Calculated properties

- interfacial F interstitial in the C49-TiSi2(021)/Si(110) contact, at a coverage of 1.19 × 10¹⁴ atoms cm⁻²: r2SCAN (remark: another sort of site lies lower; an idealized interface; this method failed its lab check) Δφ_Bn, doped minus clean interface -0.12 eV
- Ga_(Ge,Si) at the C49-TiSi2(010)/Si0.5Ge0.5(001) interface, at a coverage of 1.62 × 10¹⁴ atoms cm⁻²: r2SCAN (remark: a nearly equal site gives another shift; the Fermi level reaches a band edge; an idealized interface; this method failed its lab check) Δφ_Bn, doped minus clean interface 0.20 eV